At the the RPA on a reaction (on r2SCAN's orbitals, with some energies from r2SCAN) level, B1 La1 Ni3 in Imma, #74 (reaction: uptake_O2) (remark: with the correction of another form of a product) shows an energy released by reactive uptake of O2 in the random-phase approximation of 11.43 eV per molecule.